DFT results

low-density non-crystalline InGaZnO₄ (mass density 5.53 g/cm³), O atom (bonded to 3 In and 1 Zn; 3.86 Å from the defect) at an O vacancy holding one H (charge +1; as H on metal; the missing O was bonded to 4 In; nearest metals In at 2.2 Å, In at 2.3 Å, In at 2.5 Å, In at 2.5 Å and Ga at 3.5 Å) by DFT (r2SCAN) (remark: not checked against measurements; a learned potential made the glass; without the cell's charged background, about 0.2 eV higher per unit of positive charge; with the core hole its sign may differ) -> initial-state O 1s binding-energy shift (relative to its element's mean in the defect-free film) 0.71 eV, initial-state O 1s binding-energy shift (relative to the same atom without the defect) 0.31 eV